Simulation summary

Mg2LaTaO6 [C2/m]; SevenNet-0 (machine-learned potential); volume: 13.7 Å³ per atom
Mo3WSi8 [Immm], +1% biaxial strain in the (010) plane; r²SCAN; longest distance from Si to its first shell of neighbours: 2.651 Å; strain normal to the (010) plane: -0.329 %
Si₃Ge₅ [Pmm2]; PBEsol; lowest optical phonon at the zone centre (negative if imaginary): 77.14 cm⁻¹
Ba₂SiN₂Cl₂ [C2/m], at 2 GPa; PET-OMat-S (machine-learned potential); shear modulus (Hill average): 13.41 GPa; Young's modulus (Hill average): 36.16 GPa
PdPtGeSi [Pmn21]; PW91; density of states within about 0.2 eV of the Fermi level: 0.245 states/eV per atom
Ti₂ZrHfO₈ [P2]; PBE; volume: 13.0 Å³ per atom
GeBi₂Te₄ [R3m]; HSEsol; theoretical band gap: 0.54 eV; vs experiment: GeBi2Te4 (trigonal, R-3m): band gap = 0.19 eV
AlSc₄N₅ [Immm]; r²SCAN; lattice constant a: 3.114 Å; lattice constant b: 4.459 Å; lattice constant c: 15.57 Å; density: 4.253 g/cm³; mean distance to the nearest neighbour: 2.176 Å; shortest distance from Al to its first shell of neighbours: 2.117 Å